Task: estimate the r2SCAN result for orthorhombic Pb3 Pd2 Tl1 [No. 42].
Answer: magnetic moment 0.00 Bohr magnetons per atom

Q: What does r2SCAN give for NbW8 [R-3]?
A: The magnetic moment is 0.00 Bohr magnetons per atom.

Q: What does r2SCAN+rVV10 give for monoclinic In1 S3 Sc1 [No. 11]?
A: The magnetic moment is 0.00 Bohr magnetons per atom.

Q: What does r2SCAN give for cubic Ba2 La1 O6 Pa1 [No. 225]?
A: The magnetic moment is 0.00 Bohr magnetons per atom.

Q: What does r2SCAN+rVV10 give for rhombohedral Mo1 O12 Y6 [No. 148]?
A: The magnetic moment is 0.00 Bohr magnetons per atom.

Q: What does r2SCAN give for monoclinic Ag2 Mg1 S4 Si1 [No. 7]?
A: The magnetic moment is 0.00 Bohr magnetons per atom.

Task: estimate the r2SCAN result for orthorhombic O6 Sr1 V3 [No. 71] (remark: the magnetic order is undecided).
Answer: magnetic moment 0.20 Bohr magnetons per atom

Q: What does r2SCAN+rVV10 give for La3ZrO [Pm-3m]?
A: The magnetic moment is 0.00 Bohr magnetons per atom.

Q: What does HSE06 give for rhombohedral Ca1 Mg1 O6 Ti2 [No. 146]?
A: The magnetic moment is 0.00 Bohr magnetons per atom.

Task: estimate the r2SCAN result for tetragonal Al1 Ce2 Ni4 Si3 [No. 115].
Answer: magnetic moment 0.00 Bohr magnetons per atom

Q: What does r2SCAN give for MnPd7Ge2 [I4/mmm]?
A: The magnetic moment is 0.00 Bohr magnetons per atom.

Task: estimate the r2SCAN result for Ho2Nb3Si4 [Pnma] (remark: 4f moments left out).
Answer: magnetic moment 0.00 Bohr magnetons per atom

Task: estimate the HSE06 result for β-Mg3As2 [P-3m1].
Answer: magnetic moment 0.00 Bohr magnetons per atom

Task: estimate the r2SCAN result for tetragonal B2 C2 Er1 [No. 127] (remark: 4f moments left out).
Answer: magnetic moment 0.00 Bohr magnetons per atom

Q: What does r2SCAN give for Zr6O11 [Pmm2]?
A: The magnetic moment is 0.00 Bohr magnetons per atom.

Task: estimate the r2SCAN+rVV10 result for In2TeSe2 [I41md].
Answer: magnetic moment 0.00 Bohr magnetons per atom

Q: What does r2SCAN+U+rVV10 give for triclinic Ni₃Fe₂(SeO₃)₆·2H₂O [No. 2]?
A: The magnetic moment is 0.00 Bohr magnetons per atom.

Task: estimate the r2SCAN result for TiWTc2 [Fm-3m].
Answer: magnetic moment 0.00 Bohr magnetons per atom

Task: estimate the r2SCAN result for η-Fe₂C (remark: the magnetic order is undecided).
Answer: magnetic moment 1.28 Bohr magnetons per atom
Experiment gives Fe2C (ε) a saturation moment per atom of 1.15 μB.

Q: What does r2SCAN+U+rVV10 give for monoclinic Ba2 O4 V1 [No. 14] (remark: the magnetic order is undecided)?
A: The magnetic moment is 0.14 Bohr magnetons per atom.

Task: estimate the r2SCAN result for Mg2Pd8Sb [C2/m].
Answer: magnetic moment 0.00 Bohr magnetons per atom

Task: estimate the r2SCAN result for cubic Cu1 Fe1 O6 Sr2 [No. 225].
Answer: magnetic moment 0.00 Bohr magnetons per atom

Q: What does r2SCAN+rVV10 give for orthorhombic Cu1 Rb2 Ta1 Te4 [No. 70]?
A: The magnetic moment is 0.00 Bohr magnetons per atom.

Q: What does r2SCAN give for tetragonal H4 Ni4 Sc1 [No. 87]?
A: The magnetic moment is 0.00 Bohr magnetons per atom.

Q: What does r2SCAN give for hexagonal Al3 Co1 Gd3 Si2 [No. 189]?
A: The magnetic moment is 0.00 Bohr magnetons per atom.

Task: estimate the r2SCAN+rVV10 result for rhombohedral Hf4 N3 [No. 160].
Answer: magnetic moment 0.10 Bohr magnetons per atom

Q: What does r2SCAN+rVV10 give for monoclinic Ag8 Hg4 Se16 Sn3 Tc1 [No. 8] (remark: the magnetic order is undecided)?
A: The magnetic moment is 0.00 Bohr magnetons per atom.

Q: What does r2SCAN+rVV10 give for IrP2 [P21/c]?
A: The magnetic moment is 0.00 Bohr magnetons per atom.

Task: estimate the HSE06 result for monoclinic Ag2 Al1 Ga1 O4 [No. 7].
Answer: magnetic moment 0.00 Bohr magnetons per atom

Q: What does r2SCAN+U give for orthorhombic As1 Li1 O5 V1 [No. 62]?
A: The magnetic moment is 0.00 Bohr magnetons per atom.

Task: estimate the PBEsol result for anti-CdI2-type Ta₂C.
Answer: magnetic moment 0.00 Bohr magnetons per atom

Task: estimate the r2SCAN+rVV10 result for hexagonal Mo3 Ra1 Te3 [No. 176].
Answer: magnetic moment 0.00 Bohr magnetons per atom